Calculated properties

tetragonal Br5Ho4O5Sc (space group P4/ncc) by r²SCAN+rVV10 (remark: 4f moments left out) => net moment 0.00 μB/atom